DFT results

Q: What does r²SCAN+rVV10 give for trisilylamine adsorbed on bare RuAl(110) (coverage 1.00 per nm², reacted: split into Si3NH4 (on Al and Ru) and 5 × H (on Ru), 5 Si-H bonds opened)?
A: The length of the shortest adsorbate-to-surface Si-Al bond is 2.53 angstrom, the length of the shortest adsorbate-to-surface Si-Ru bond is 2.35 angstrom and the length of the shortest adsorbate-to-surface H-Ru bond is 1.78 angstrom.